First-principles data

- La2CoPtO6 (space group R-3): r²SCAN+U Pugh ratio (K/G) 3.01, P-wave velocity VP 5.45 km s⁻¹, speed of sound (transverse waves) 2.61 km s⁻¹, vm 2.94 km s⁻¹, ΘD 377 K, κL,min 1.1 W/mK
- TaWB3 (space group Cmcm): DFT (r2SCAN) (remark: metallic, and in good metals electrons carry most of the heat) Pugh ratio (K/G) 1.53, P-wave velocity VP 6.76 km s⁻¹, speed of sound (transverse waves) 4.00 km s⁻¹, vm 4.43 km s⁻¹, ΘD 620 K, κL,min 1.8 W/mK